1. Mg$_{4}$Au$_{5}$In (P4/mmm, #123): r²SCAN formation energy -0.52 eV/atom
2. BaAg$_{2}$SnGe (P4/nmm, #129): r²SCAN 5p-projected electron count per Sn site in the occupied bands 3.0, E$_{F}$-referenced center of mass of the occupied Sn 5p partial DOS -2.60 eV, 4s-projected electron count per Ge site in the occupied bands 1.7, E$_{F}$-referenced center of mass of the occupied Ge 4s partial DOS -8.30 eV, 4p-projected electron count per Ge site in the occupied bands 3.5, E$_{F}$-referenced center of mass of the occupied Ge 4p partial DOS -2.10 eV
3. Cu$_{2}$Co$_{3}$PdSe$_{8}$ (R3m, #160): r²SCAN mean atoms-in-molecules (AIM) basin volume for Cu 13.2 Å³, mean atoms-in-molecules (AIM) basin volume for Co 10.2 Å³, mean atoms-in-molecules (AIM) basin volume for Pd 21.1 Å³, mean atoms-in-molecules (AIM) basin volume for Se 22.3 Å³
4. La$_{6}$PdAu$_{2}$C (P2$_{1}$/c, #14): r²SCAN shortest La–C bond length 2.61 Å, shortest La–Pd bond length 2.94 Å, shortest La–Au bond length 3.10 Å
5. ScNi$_{6}$Ge$_{6}$ (Immm, #71): r²SCAN 4p-projected electron count per Ge site in the occupied bands 2.9, E$_{F}$-referenced center of mass of the occupied Ge 4p partial DOS -4.33 eV
6. Zr6CCl14 (Cmce): r²SCAN mean atoms-in-molecules (AIM) charge on Zr 1.99 e, mean atoms-in-molecules (AIM) charge on C -2.42 e, mean atoms-in-molecules (AIM) charge on Cl -0.68 e
7. iron(II) diphosphate (P-1, #2): r2SCAN+U m$_{h}$* (41° from a*) 34 m_e, hole effective mass at 39 degrees from the crystallographic c direction 47 m_e
8. Co$_{8}$Pd (I4/mmm, #139): r²SCAN mean atoms-in-molecules (AIM) charge on Co 0.07 e, mean atoms-in-molecules (AIM) charge on Pd -0.58 e
9. Hf$_{2}$ZrCo$_{3}$ (Cmmm, #65): r²SCAN R at λ = 450 nm 49 %, R at λ = 550 nm 43 %, R at λ = 633 nm 44 %, R at λ = 650 nm 43 %
10. RaCo$_{2}$CmO$_{5}$ (P4/mmm, #123): HSE06 largest absolute local magnetic moment on Cm (within atomic spheres) 6.51 Bohr magnetons, max abs(m) in Co atomic spheres 2.27 Bohr magnetons
11. Tl$_{2}$Zn$_{3}$TcF$_{12}$ (R-3m, #166): r²SCAN in-plane (ab) electron effective mass 29 m_e
12. NaCa$_{2}$OsO$_{6}$ (P2$_{1}$/c, #14): r²SCAN shortest Os–O bond length 1.86 Å, shortest Na–O bond length 2.26 Å, shortest Ca–O bond length 2.30 Å
13. TmO(OH) (P21/m): r²SCAN shortest O–H bond length 0.96 Å, shortest Tm–O bond length 2.22 Å
14. Sc$_{2}$Mn$_{12}$Si$_{7}$ (P-6, #174): r²SCAN shortest Mn–Si bond length 2.36 Å, shortest Sc–Si bond length 2.85 Å
15. SrSmCuTe$_{3}$ (Cmcm, #63): r2SCAN+rVV10 shifted to the HSE06 gap long-wavelength refractive index 2.88, optical permittivity ε$_{opt}$ 8.32, refractive index at a wavelength of 589 nm 3.34, long-wavelength birefringence 0.082, birefringence at a wavelength of 589 nm 0.085, energy at which direct absorption first reaches 1 per micrometre 1.62 eV
16. Ca4PtAgAu2 (R-3m): r²SCAN electronic density of states N(E$_{F}$) with SO coupling 0.65 per eV per atom